DFT results

Compound & Symmetry & System & Functional & Remark & Result \\
\hline
CuAu-ordered AlGaAs$_{2}$ & - & (100) in-plane biaxial strain of -1.5% & LDA & - & strain energy E$_{s}$ 4.941 meV per atom; average in-plane normal stress (+ tensile, − compressive) -2.376 GPa \\
TaScMg$_{2}$O$_{6}$ & R3 & (0001) in-plane biaxial strain of +1.5%, no out-of-plane cell relaxation & r2SCAN & - & average nearest-neighbor distance 2.013 Å; minimum first-shell coordination distance d$_{min}$ of Ta 1.944 Å; first-shell Ta bond distance (max.) 2.076 Å \\
SnSSe & P-3m1 & - & optB88-vdW & doubtful: it includes the strain energy of another functional's geometry & ΔE$_{f}$ -0.33 eV/atom \\
WC-type niobium(III) nitride & P$\bar{6}$m2 & sheared by +2.4% between the [11$\bar{2}$0] and [0001] axes & MACE-MPA-0 (machine-learned potential) & - & wavenumber of the lowest-lying optical phonon at the Brillouin zone centre (negative if imaginary) 514.1 cm^-1 \\